Simulation summary

According to r²SCAN, a 2D form of MnPdTe₂ (manganese palladium telluride) (R3m) (3-layer slab) has an electronic density of states near the Fermi level (within about 0.2 eV) of 0.442 states/eV per atom, a DOS spin polarization near EF of 27.56 % and a highest spin moment of any atom of 4.119 μB. According to MS-PBEl, the neutral Ba vacancy (site 2 of 2) in intermetallic Ba₂NiCu (R3m) (supercell size: 28 atoms, reference: pure elements) (remark: doubtful: it includes the strain energy of another functional's geometry) has a formation energy E_f of 1.69 eV. At the PBEsol level, a (010) film of BaSr2Ga2Si2 (about 12 Å thick (on the ordered crystal's own axes)) shows a length of lattice vector a of 4.169 Å, a unit-cell edge length b of 18.88 Å, a mean NN distance of 2.820 Å and a thickness excluding van der Waals radii of 9.816 Å. According to r²SCAN, Sc₂CS(112̄0) surface (P6₃/mmc) (film thickness 6.8 Å) has a mean NN distance of 2.250 Å, a separation of the film's two opposite outermost atomic planes of 5.712 Å and a minimum atomic pair distance r_min of 2.115 Å. At the HSE06 level, I substituting for Se in MgAl2Se4 (I-4) (1 in 20) shows a computed largest gap near EF of 3.467 eV and a computed electronic gap between occupied and empty levels of 0.000 eV. According to HSE06, a Br substitutional on Cl (site 2 of 3) in RbCl₃ (rubidium chloride) (P1̄) (1 out of 18) has a computed largest gap near EF of 3.869 eV and a computed electronic gap between occupied and empty levels of 3.869 eV. At the PBEsol+U level, HfZrTi₂O₈ (hafnium zirconium titanium oxide) (P2) (remark: doubtful: it includes the strain energy of another functional's geometry) shows a ΔH_mix relative to ZrTiO₄ (P2/c) and HfTiO₄ (P2/c) of -1.516 meV atom⁻¹. At the PBEsol level, a thin film exposing the (100) face of intermetallic WRh₂Co (~8 Å thick ({0001} of the parent hexagonal lattice), outermost Co replaced by Ir) shows a net magnetic moment μ of 0.15 μB/atom.